At the r2SCAN meta-GGA level, a disordered solid solution of Ba₃V₁.₅P₀.₅O₈ in R-3m, No. 166 shows a volume of 15.6 Å³/atom.
According to r2SCAN meta-GGA, a (100) slab of CaNi₅Si₂ in Immm, No. 71 (outermost layer CaNi₅Si₂, subsurface CaNi₅Si₂) has a surface energy of 1.72 J/m2.
According to r2SCAN+rVV10, a (0001) slab of Ba₅Bi₃ in P6₃/mcm, No. 193 (outermost layer a half-occupied layer of Ba, subsurface Ba₃Bi₃) has a surface energy of 0.50 J/m2.
At the r2SCAN+rVV10 level, a (110) slab of ordered SbTe₀.₅Se₂.₅ in Cmcm, No. 63 (outermost layer 2 Se, subsurface Sb₂Te) shows a surface energy of 0.23 J/m2.
According to r2SCAN meta-GGA, a (001) slab of LaAsS in Pnma, No. 62 (outermost layer LaS, subsurface As) has an outer atoms move out from slab middle (S) of -0.04 Å and an outer atoms move out from slab middle (La) of -0.20 Å.
According to r2SCAN with HSE06 band edges, a missing sulfur atom in HfOS in P2₁3, No. 198 (remark: further charges may be stable) has an emission width at 300 K (hole capture at charge +1) of 0.53 eV.
At the r2SCAN meta-GGA level, a (001) slab of Sr₃MnN₄ in P1, No. 1 (outermost layer SrN, subsurface N) shows a work function of 1.96 eV.
At the r2SCAN with HSE06 band edges level, substitutional lanthanum on the barium site in alpha-BaZn₂As₂ (in the growth limit that most favours this defect) (remark: further charges may be stable) shows a formation energy with Fermi level at valence band top (charge +1) of -0.03 eV and a formation energy with Fermi level at valence band top (charge 0) of 0.74 eV.